Computed values

monoclinic PtCuTeO₆ (space group C2/c, no. 15), evaluated at temperature T = 600 K / DFT-r2SCAN / 50% thermal conductivity accumulation frequency at 100 nm grain size: 77 cm^-1 / 90% thermal conductivity accumulation frequency at 100 nm grain size: 230 cm^-1
tetragonal BeGeSb₂ (space group I4̄2d, no. 122), evaluated at temperature T = 600 K / r2SCAN+rVV10 / 50% thermal conductivity accumulation frequency at 100 nm grain size: 60 cm^-1 / 90% thermal conductivity accumulation frequency at 100 nm grain size: 112 cm^-1